Calculated properties

Within GGA-PBEsol, the band of the Ga-O stretch of O bonded to Ga and Mo (mixed with the Mo-O stretch of O bonded to Ga and Mo; one mode per cell) at the reacting site before the step O-H* + O-MoO2Cl* → (O)2MoO2* + HCl (earlier: MoO2Cl2 binds at O-H and loses Cl as HCl) on amorphous InGaZnO4 surface carrying 6.9 × 10¹⁴ OH/cm² (computational cell 1.2 nm² in area) (remark: not checked against measurements; one small patch, and a learned potential made the glass; less sure, as it couples to atoms that were held; rough, from few k-points) is found to have an in-plane infrared intensity I_x + I_y per cell of 8.4 km/mol.
The band of the Hf-N stretch of N bonded to two C and Hf (mixed with the rock of NH2 bonded to Hf and Si; the lower in wavenumber of 2 such; one mode per cell) at the reacting site after the step N-H* + Hf(NEtMe)4 → N-Hf(NEtMe)3* + HNEtMe on SiO2(101) (α-cristobalite, 4.9 NH2/nm²) (computational cell 1.6 nm² in area) was studied in r2SCAN+rVV10 (remark: not checked against measurements; one of several forms of this termination; the product may have lower forms; less sure, as it couples to atoms that were held), where its per-cell infrared absorption intensity for light polarized normal to the surface equals 0.7 km/mol.
The band of the antisymmetric C-H stretch of CH3 bonded to C (2 modes per cell) at the reacting site after the step N-Hf(NH2)(NEtMe)2* + NH3 → N-Hf(NH2)2(NEtMe)* + HNEtMe (earlier: Hf(NEtMe)4 binds at N-H and loses NEtMe as HNEtMe, then NH3 replaces the grafted group's NEtMe with NH2, releasing HNEtMe) on β-Si3N4(0001) with NH2 and NH coverages of 6.0 and 6.0 nm⁻² (computational cell 1.5 nm² in area) was studied in r2SCAN+rVV10 (remark: not checked against measurements; the product may have lower forms), where its per-cell infrared absorption intensity for light polarized normal to the surface equals 10 km/mol.
Within r2SCAN+rVV10, the band of the bend of SiH bonded to three Si (2 modes per cell) at the reacting site after the step Si-H* + MoO2Cl2 → Si-MoO2Cl* + HCl on dimerized Si(100) slab (2×1 reconstruction, one terminal H per dimer atom) (computational cell 1.2 nm² in area) (remark: not checked against measurements; the product may have lower forms) is found to have a per-cell infrared absorption intensity for light polarized normal to the surface of 0.2 km/mol.
Within r2SCAN+rVV10, the band of the bend of OH bonded to two Hf (the 5th highest in wavenumber of 6 such; one mode per cell) on amorphous HfO2 surface carrying 6.7 × 10¹⁴ OH/cm² (computational cell 1.2 nm² in area) (remark: not checked against measurements; one small patch, and a learned potential made the glass) is found to have a per-cell infrared absorption intensity for light polarized normal to the surface of 30 km/mol.
Within r2SCAN+rVV10, the band of the bend of OH bonded to two Al (the 3rd highest in wavenumber of 3 such; one mode per cell) at the reacting site after the step O-H* + O-Hf(OH)3* → (O)2Hf(OH)2* + H2O (earlier: HfCl4 binds at O-H and loses Cl as HCl, then H2O replaces the grafted group's Cl with OH, releasing HCl (three times)) on hydroxylated α-Al2O3(0001), with 15.3 bridging OH per nm² (1.4 nm² cell) (remark: not checked against measurements; the product may have lower forms; less sure, as it couples to atoms that were held) is found to have a per-cell infrared absorption intensity for light polarized normal to the surface of 15 km/mol.
Within GGA-PBEsol, the band of the twist of CH2 bonded to C and Ir (mixed with the bend of CH bonded to two C and Pt; one mode per cell) at the reacting site after the step Pt(MeCp)Me3 → C9H15Pt* + H* (Pt(MeCp)Me3 dissociates at a C-H bond of the ring's methyl) on Ir(111), with a quarter layer of O in fcc hollows (2×2) (1.0 nm² cell) (remark: not checked against measurements; the product may have lower forms) is found to have a per-cell infrared absorption intensity for light polarized normal to the surface of 1.0 km/mol.